DFT results

HSE06-D3(BJ)//r2SCAN+rVV10 predicts that the reaction Mg(C2H5)* + Cl* → Mg vacancy + MgCl(C2H5)(g) at a top Mg atom (originally bonded to 5 Cl) on MgCl2(10-14) facet (1.56 nm² surface cell) (remark: not checked against measurements) has an etch product desorption energy of 2.93 eV.

DFT (r2SCAN) gives an ordered alloy formed by replacing 1 out of every 8 Si atoms with B in Si (Fd-3m) (neutral Si7B supercell, space group P-43m, uniaxial tension along [111], all other stress components relaxed) a strain energy at 1% tensile strain of 0.9 meV atom⁻¹, a strain energy at 2.5% tensile strain of 5.4 meV atom⁻¹, a strain energy at 5% tensile strain of 20.8 meV atom⁻¹, a strain energy at 7.5% tensile strain of 46.7 meV atom⁻¹, a strain energy at 10% tensile strain of 83.6 meV atom⁻¹ and a strain energy at 12.5% tensile strain of 130.3 meV atom⁻¹.

transition-state theory on rev-vdW-DF2//r2SCAN+rVV10 gives the reaction HfCp(NMe2)3 → C11H22HfN3* + H* (by C-H scission; HfCp(NMe2)3 = (cyclopentadienyl)tris(dimethylamido)hafnium) at a full inhibitor layer of aniline (bound by aniline → C6H6N* + ½ H2; 2.0 per nm²) on clean (110) facet of W (in-plane cell area 1.48 nm², pressure of the gas 10 Pa) (remark: not checked against measurements; with estimated vibrations) a lg(k_rev/s⁻¹), T = 250 °C of 6.4 and a log10 of the reaction probability at 250 °C of -7.5.

ωB97X-D3(BJ) gives gaseous Ga(CF3)3 (name: tris(trifluoromethyl)gallium) a center-to-ligand Ga-C separation of 2.017 Å and an angle C-Ga-C of 120 degrees.

scalar-relativistic MP2 gives a neutral Cr atom interacting with a neutral Ru atom in vacuum (lowest-energy state found, zero impact parameter, as a function of c.m. collision energy) (remark: not checked against measurements; far from CCSD(T), as second order isn't enough) a minimum interatomic separation R_min in a collision at 30 eV of 1.192 Å.

r2SCAN+rVV10 predicts that strontium-doped tetragonal ZrO2 (space group P42/nmc) with Sr on 6.25% of its cation sites and compensating vacancies on 3.12% of its O sites (zero pressure, one Zr30Sr2O62 SQS) has a density ρ of 5.972 g/cm³ and an effective polar vibrational mode frequency of 200 cm^-1.

transition-state theory on r2SCAN+rVV10 gives HfCl4 adsorbed on clean (111) facet of Rh (in-plane cell area 0.99 nm², pressure of the gas 10 Pa) (remark: r2SCAN+rVV10's magnetism here may be an artefact) a log10 of the fractional coverage of physisorbed or chemisorbed intact molecules in equilibrium with the gas at 250 °C, not counting reactions of 0.0.

HSE06 on r2SCAN geometries predicts that an In atom (bonded to 6 O at 2.05 to 2.41 Å) in amorphous indium-gallium oxide (1:2 In:Ga) (defect-free quenched configuration #1) (remark: such values missed their lab check, which had only other elements; a learned potential made the glass) has a QCC C_Q for In-115 of -347 MHz.

scalar-relativistic r2SCAN gives an isolated pair of neutral Rb and Xe atoms (lowest electronic state found, positive if the Xe end is positive) a μ at 0.3 Å separation of -3.41 D, a μ at 0.35 Å separation of -3.99 D, a μ at 0.4 Å separation of 1.86 D, a μ at 0.45 Å separation of 0.71 D, a μ at 0.5 Å separation of -2.03 D and a μ at 0.6 Å separation of -1.95 D.

ωB97X-D3(BJ) gives the gas-phase reaction Hf(N(CH3)2)3Cp + HOSiH2OSiH2OH → Hf(OSiH2OSiH2OH)(N(CH3)2)3 + CpH (second reactant: a molecular model of a pair of neighbouring silanols; surface modeled: silica) (remark: another of the model's groups binds in the highest saddle, which may lie too low) a molar activation entropy from infinitely separated reactants along the singlet reaction path at 1 bar and 298 K of -225.1 J/(mol K) and a ZPE contribution to ΔH‡ relative to the separated reactants on the singlet surface of -9.1 kJ mol⁻¹.

HSE06-D3(BJ)//r2SCAN+rVV10 predicts that the reaction HfBr2* + F* + HBr(g) → HfBr3* + HF(g) at a top Hf atom (originally bonded to 5 F and 1 O) on F-covered amorphous HfO2 (6.7 F atoms/nm²) (1.19 nm² surface cell) (remark: not checked against measurements; a state may be metastable; one patch of a glass that a learned potential made; the surface is metastable, as it has a lower form) has a reaction energy for uptake of the ligand of 0.06 eV.

transition-state theory on r2SCAN+rVV10 predicts that the reaction [C5H7O2]* + Ru(chd)(CO)3 → [C5H7O2]Ru(chd)(CO)2* + CO (Ru(chd)(CO)3 = tricarbonyl(1,3-cyclohexadiene)ruthenium) at a full inhibitor layer of acetylacetone (enol) (bound by Hacac → C5H7O2* + ½ H2; 3.4 per nm²), less one molecule per cell, on pristine TiN(100) (in-plane cell area 1.78 nm², pressure of the gas 10 Pa) (remark: not checked against measurements; from a constrained structure, not a true saddle; its electronic state is in doubt; with estimated vibrations) has a log10(A / s⁻¹) for the reaction from the adsorbed state at 250 °C of 12.3 and a log10[k(250 °C)/s⁻¹] for the adsorbed precursor state reacting of -10.0.

HSE06 + one-dimensional multiphonon theory predicts that the O self-interstitial (O_i) in alpha-quartz SiO2 (N↑ − N↓ equivalent to 0 μB at q = 0 and 1 μB at q = -1) (remark: a lower electronic state was found; from an extrapolated curve; other routes probably dominate; such values missed their lab check badly, and real capture can be far faster) has an electron-capture cross section of the 0 charge state at 300 K, direct multiphonon process of 1.6e-22 cm², an electron-capture cross section of the 0 charge state at 150 K, direct multiphonon process of 1e-24 cm², an electron-capture cross section of the 0 charge state at 450 K, direct multiphonon process of 1.8e-21 cm², a C_n (300 K, direct multiphonon capture, defect charge q = 0 before capture) of 2.6e-15 cm³/s and an activation energy of the electron capture cross-section near 300 K, charge state 0 of 0.17 eV.

harmonic transition-state theory on rev-vdW-DF2 gives H atom transfer from adsorbed CH2CH to the Si-terminated TaSi2(10-12) surface, leaving C2H2* (remark: this method missed its lab check on barriers) a decadic logarithm of the forward rate coefficient in s⁻¹ at 200 °C of 7.3, a decadic logarithm of the forward rate coefficient in s⁻¹ at 300 °C of 8.2, a decadic logarithm of the forward rate coefficient in s⁻¹ at 400 °C of 8.9 and a log10 of the backward rate constant in site⁻¹ s⁻¹ at 300 °C and unit coverages of 7.3.

r2SCAN-D4/SMD//B3LYP-D4 gives the aqueous cleavage of the Si-N bond of Si(OH)3-NH2 (a cluster model of silicon nitride) by F⁻ (2 further explicit waters, etchant at 1 mol/L, associative path) (remark: this method missed its lab check; in ωB97M-V/SMD it lies below a neighboring minimum, so is no barrier from that side) a G_rel of the 3rd TS (H transfer, T = 25 °C, zero at separated reactants) of 4.3 kJ mol⁻¹.

r2SCAN-D4/SMD//B3LYP-D4 gives the wet chemical oxidation of the Si-Si bond in silicon (cluster model SiH2(SiH3)-SiH3) by aqueous ClO⁻ (1 M etchant, +3 explicit H2O, multi-step oxidation) (remark: this method missed its lab check; the change with temperature is unreliable) a log10 of the per-bond transition state theory rate in s⁻¹ at 80 °C in 1 M etchant of 3.6.

detailed balance with unit sticking on RPBE//rev-vdW-DF2 predicts that C2H2 on δ-Ni2Si(100), Ni-terminated, in the b < a < c axis setting (remark: the same calculation in rev-vdW-DF2 missed its lab check on binding energies) has a log10 k_des(200 °C) in s⁻¹ of 2.6, a log10 k_des(300 °C) in s⁻¹ of 5.2 and a log10 k_des(400 °C) in s⁻¹ of 6.9.

LAK on r2SCAN geometries predicts that an O atom (bonded to 1 In, 2 Ga and 1 Zn; 3.86 Å from the defect) at an O vacancy holding one H (charge +1; as H on metal; the missing O was bonded to 2 Ga and 2 Zn; nearest metals Zn at 1.7 Å, Ga at 1.7 Å, Ga at 2.3 Å, Zn at 2.6 Å and Zn at 3.6 Å) in amorphous InGaZnO4 (remark: such values missed their lab check; a learned potential made the glass) has a ¹⁷O quadrupole coupling C_Q (eQV_zz/h) of 3.54 MHz.

optB88-vdW//rev-vdW-DF2 gives antifluorite Rh2P (remark: not checked against measurements) a free energy of formation from the elements (solid Rh + black phosphorus) at 200 °C, harmonic approximation of -0.674 eV atom⁻¹, a free energy of formation from the elements (solid Rh + black phosphorus) at 300 °C, harmonic approximation of -0.671 eV atom⁻¹ and a free energy of formation from the elements (solid Rh + black phosphorus) at 400 °C, harmonic approximation of -0.669 eV atom⁻¹.

r2SCAN ΔSCF on r2SCAN+rVV10 geometries gives a C atom (in CO; bonded to O, and to Ru of the surface) of reacted COS (split into CO (on Ru) and S (on Ru)) on (0001) face of ruthenium with 25% of its hcp hollows filled by oxygen in a 2×2 superstructure (areal coverage of 0.99 per square nanometer) (remark: not checked against measurements; other products may be lower) a C 1s BE shift (adsorbate-free surface WF added, ref. C bound to O and S in COS gas) of -4.61 eV, an initial-state part of the C 1s shift (relative to C bonded to O and S in gaseous COS, after adding the adsorbate-free surface's work function) of -0.81 eV and a final-state (screening) part of the C 1s shift (relative to C bonded to O and S in gaseous COS, after adding the adsorbate-free surface's work function) of -3.80 eV.

RPBE-D3//r2SCAN+rVV10 gives AlCl3 adsorbed on fluorinated bixbyite In2O3(111), with 3.4 bridging F per nm² (coverage 0.56 per nm², intact) (remark: not checked against measurements; counts from the monomer, though the vapour can be largely dimers; a bond of the surface opens) a binding energy to the surface (negative if bound) of -2.15 eV.

RPBE//rev-vdW-DF2 gives the reaction Pt(PF3)4* → Pt(PF3)3* + PF3* on Si-terminated PtSi(011) (axes b < a < c) (remark: this method puts whole depositions too far uphill) a ΔE_rxn (species adsorbed separately) of 0.10 eV.

RPBE//r2SCAN+rVV10 gives the etch step *ReO2 + *O → ReO3(g) (the Re is an adatom, and takes O from the terrace) on O-covered Re(0001) (8.6 O atoms per nm² on the terrace) (1.05 nm² surface cell) (remark: not checked against measurements) an energy of reaction to the adsorbed products, desorption energy not included of 0.24 eV and an energy change to the adsorbed product in its lowest-energy binding mode found of 0.14 eV.

DFT (r2SCAN) gives F-doped β-Ga2O3 (C2/m, 2.78% of O sites substituted, 1.6×10²¹ cm⁻³) (neutral dopant in a periodic supercell, site coordinated by 3 Ga (1 tetrahedral), undoped r2SCAN lattice parameters, C_s site symmetry, without SOC) (remark: the same calculation in HSE06 missed its lab check; another form is close in energy, and other methods may prefer it) a height of the Fermi level above the valence band top of 4.219 eV, an absorption-edge blueshift of 1.267 eV, an optical effective mass of electrons m*_opt of 0.487 m0 and an unscreened plasma energy ħω_p of 2.12 eV.

scalar-relativistic Hartree-Fock predicts that the isolated neutral Nb–Nb diatomic system (lowest-energy state found, zero impact parameter, as a function of c.m. collision energy) (remark: not checked against measurements) has a minimum interatomic separation R_min in a collision at 3 eV of 1.883 Å, a minimum interatomic separation R_min in a collision at 10 eV of 1.603 Å, a minimum interatomic separation R_min in a collision at 30 eV of 1.379 Å, a minimum interatomic separation R_min in a collision at 100 eV of 1.131 Å, a minimum interatomic separation R_min in a collision at 300 eV of 0.908 Å and a minimum interatomic separation R_min in a collision at 1000 eV of 0.663 Å.

harmonic transition-state theory on rev-vdW-DF2 gives the reaction Al(CH3)2Cl* → Al(CH3)2* + Cl* on Al-terminated θ-CuAl2(001) precovered with 15.7 Al per nm² (1.46 nm² cell) (remark: this method missed its lab check on clean surfaces' barriers; the surface itself rearranges) a decadic logarithm of the forward rate coefficient in s⁻¹ at 200 °C of 10.6, a decadic logarithm of the forward rate coefficient in s⁻¹ at 300 °C of 11.1, a decadic logarithm of the forward rate coefficient in s⁻¹ at 400 °C of 11.4, a log10 of the backward rate constant in site⁻¹ s⁻¹ at 300 °C and unit coverages of 11.0 and a log10 of the reactive sticking probability at 300 °C of 0.0.

HSE06 on r2SCAN geometries gives an In atom (bonded to 5 O at 2.02 to 2.31 Å) in amorphous phase of In-Ga-Zn-O with 3:1:2 cation stoichiometry (defect-free quenched configuration #3) (remark: such values missed their lab check, which had only other elements; a learned potential made the glass) a QCC C_Q for In-115 of -138 MHz.

r2SCAN+rVV10 gives the reaction [C4H9S]* + Hf(MeCp)2Me(OMe) → Me* + [C4H9S]Hf(MeCp)2(OMe)* (Hf(MeCp)2Me(OMe) = methoxo(methyl)bis(methylcyclopentadienyl)hafnium) at a full inhibitor layer of butanethiol (bound by BuSH → C4H9S* + ½ H2; 6.1 per nm²) on clean (111) facet of Cu (1.48 nm² supercell) (remark: not checked against measurements; a product has no bond to the surface, and might desorb; a surface atom is drawn up, over an unknown barrier) a ΔE_r for forming the adsorbed products from the non-interacting reactants of 1.35 eV.

DFT (r2SCAN) predicts that an O atom (bonded to 3 Ga; 2.41 Å from the defect) at interstitial H (charge -1; as H on metal; nearest metals Ga at 1.6 Å, Ga at 2.0 Å, Ga at 2.7 Å, Ga at 2.8 Å and Ga at 3.2 Å) in amorphous Ga2O3 (remark: not checked against measurements; a learned potential made the glass; usually not the lowest form at this charge; without the cell's charged background, about 0.2 eV higher per unit of positive charge; with the core hole its sign may differ) has an initial-state chemical shift of the O 1s binding energy from its mean in the defect-free film of -0.03 eV and an initial-state O 1s core-level shift (CLS) from the same atom's binding energy in the pristine structure of -0.29 eV.

scalar-relativistic ωB97M-V gives a neutral Kr atom interacting with a neutral Cs atom in vacuum (lowest-energy state found, zero impact parameter, as a function of c.m. collision energy) (remark: not checked against measurements) a minimum interatomic separation R_min in a collision at 1 eV of 2.776 Å, a minimum interatomic separation R_min in a collision at 3 eV of 2.438 Å, a minimum interatomic separation R_min in a collision at 10 eV of 2.046 Å, a minimum interatomic separation R_min in a collision at 30 eV of 1.674 Å, a minimum interatomic separation R_min in a collision at 100 eV of 1.282 Å and a minimum interatomic separation R_min in a collision at 300 eV of 0.966 Å.

DFT (r2SCAN) predicts that Mg_Ga at an a-type edge threading dislocation in GaN (P6_3mc) (Burgers vector 1/3⟨11-20⟩, line along [0001], glide plane (1-100), core structure: 5/7 ring, one defect per 10.4 Å of line) has a Mg nearest-neighbour distance at the dislocation core (q = 0) of 2.09 Å, a q_Löwdin(Mg) at the dislocation core, defect charge q = 0 of 1.62 e, a distance of the lowest-energy site from the dislocation core centre, charge state 0 of 3.7 Å and an excess Voronoi cell volume in the defect-free core at its preferred segregation site (charge state 0) of 14.3 %.

PBEsol on r2SCAN+rVV10 geometries gives Sr impurity replacing Hf at the 180° DW on (010) in the polar o-phase (Pca2_1) of HfO2 (Pbca-like wall, tetragonal mode reversed, polar layers in registry, charge state -2, defect at (0, 0, 0) in the nonpolar parent cell, one defect per 106 Å² of wall) (remark: not checked against measurements; uncorrected for its images' field, which can attract the wall) a defect–wall interaction energy, with attraction counted as positive of 0.100 eV and an abs(E_domain 1 − E_domain 2) of the defect of 0.001 eV.